Simulation summary

a cluster of 2 Al atoms on the clean β-Mo2N(001) surface (lowest form found, unreacted with the surface) was studied in DFT (PBEsol) (remark: the same calculation in r2SCAN+rVV10 missed its lab check), where its binding energy per atom against isolated adatoms (positive if bound) equals -0.01 eV, its energy to detach one atom as an isolated adatom equals -0.01 eV, its energy per atom relative to the bulk metal equals -0.34 eV and its binding energy per atom against free atoms (positive if bound) equals 4.15 eV.

Within ωB97M-V//PBE0-D3(BJ), the gas-phase reaction CH3CHNCH3 → CH3CHN + CH3 is found to have a reaction enthalpy at 298 K of 311.9 kJ/mol.

Within transition-state theory on r²SCAN+rVV10, the reaction F* + aniline → NHPh* + HF on fluorine-functionalized amorphous Al2O3 at a coverage of 7.2 F/nm² (1.11 nm² cell, gas at 10 Pa) (remark: this method missed its lab check on sticking probabilities; one patch of a glass that a learned potential made; the slab has a lower form) is found to have a log10 of the reverse rate constant in s⁻¹ (250 °C) of 12.2 and a log10 of the reaction probability per collision (250 °C) of -8.8.

Within scalar-relativistic CCSD(T), an isolated neutral S–Nb atom pair (lowest electronic state found, head-on collision, by centre-of-mass energy) (remark: not checked against measurements) is found to have a distance of closest approach (at 1 eV) of 1.644 Å, a distance of closest approach (at 3 eV) of 1.594 Å, a distance of closest approach (at 10 eV) of 1.473 Å, a distance of closest approach (at 30 eV) of 1.287 Å, a distance of closest approach (at 100 eV) of 1.028 Å and a distance of closest approach (at 300 eV) of 0.785 Å.

Within r²SCAN-D4//ωB97X-D3(BJ), gaseous CuCp(NMe3) (name: (cyclopentadienyl)(trimethylamine)copper) (remark: not checked against measurements; the ion is at best metastable; a dipole-bound anion wouldn't show in this basis) is found to have an adiabatic electron affinity (the anion is in loosely held pieces) of -0.56 eV.

Within RPBE//PBE0-D3(BJ), the gas-phase reaction SiI3OCH(CH2N(CH3)2)(CH3) → CH3N(CH3)CH2CHCH2 + SiI3OH (remark: not checked against measurements) is found to have a reaction enthalpy at 298 K of 15.7 kJ/mol.

Within r²SCAN + T-matrix and Boltzmann transport, substitutional lithium in diamond (carbon) (charge +1, 2 unpaired electrons, Li relaxed off the site, no free-carrier scattering, 1e20 defects/cm³) (remark: this method missed its lab check on dopants that give free carriers; leaves out scattering by the defect's spin or reorientation; rough, as an atom is too loosely held to be harmonic) is found to have a lattice thermal conductivity at 300 K (with only the defect's mass change) of 2000 W/(m K) and a lattice thermal conductivity at 300 K (with only the defect's force-constant change) of 627 W/(m K).

gaseous GaMe2(tBu) (name: (tert-butyl)dimethylgallium) was studied in B2GP-PLYP-D3(BJ)//ωB97X-D3(BJ), where its vertical ionization energy equals 8.41 eV.

an individual platinum atom adsorbed on TiN(111) with a full oxygen adlayer continuing the nitrogen sublattice was studied in RPBE (remark: the same calculation in r2SCAN+rVV10 missed its lab check on barriers; the adatom is metastable, as it's lower once it enters or rearranges the surface; an idealized termination), where its hopping diffusion barrier in the easiest direction equals 0.330 eV.

Within optB88-vdW//r²SCAN+rVV10, the reaction O-H* + Hf(OtBu)4 → O-Hf(OtBu)3* + tBuOH (Hf(OtBu)4 = tetrakis(tert-butoxo)hafnium) at a full inhibitor layer of trimethoxy(propyl)silane (bound by Si(nPr)(OMe)3 + H* → SiC5H13O2* + CH4O; 2.8 per nm²), less one molecule per cell, on a-SiO2 slab with 4.1 surface OH per nm² (1.45 nm² cell) (remark: not checked against measurements; crowded by its periodic images; one patch of a glass that a learned potential made; the slab has a lower form) is found to have an activation barrier (from the adsorbed state) of 1.65 eV.

Within HSE06 hybrid DFT, the complex formed by a silicon vacancy and a hydrogen interstitial in diamond cubic elemental silicon [Fd-3m] (charge -1, spin 1, about C3v symmetry, nucleus: Si with 4 Si at 2.36 to 2.37 Å, 2.37 Å from the atom with the most spin, mean of 6 alike) (remark: the ground state is unsure) is found to have a net spin on the atom (in its Voronoi cell) of 0.046 electrons, a net s spin on the atom (in its PAW sphere) of 0.003 electrons, a net p spin on the atom (in its PAW sphere) of 0.011 electrons and a net d spin on the atom (in its PAW sphere) of 0.003 electrons.

the gas-phase reaction e + BiI → I⁺ + Bi + 2e was studied in B2GP-PLYP-D3(BJ)//ωB97X-D3(BJ) (remark: not checked against measurements), where its thermochemical threshold energy at 0 K equals 12.44 eV.